a-SiO2 slab with 4.1 surface OH per nm², reaction C2H2N3* + H2 → triazole + H* at a full inhibitor layer of 1,2,4-triazole (bound by triazole + OH* → C2H2N3* + H2O; 3.4 per nm²), 1.45 nm² periodic slab, gas held at 10 Pa by transition-state theory on r2SCAN+rVV10 (remark: this method missed its lab check on layers' densities and losses; one patch of a glass that a learned potential made; the loss may only thin the layer; the slab has a lower form) -> log10 of the net rate per site in s⁻¹, ignoring competing reactions (150 °C) -13.2, log10 of the net rate per site in s⁻¹, ignoring competing reactions (250 °C) -10.3, log10 of the net rate per site in s⁻¹, ignoring competing reactions (350 °C) -8.2, log10 of the net rate per site in s⁻¹, ignoring competing reactions (450 °C) -6.8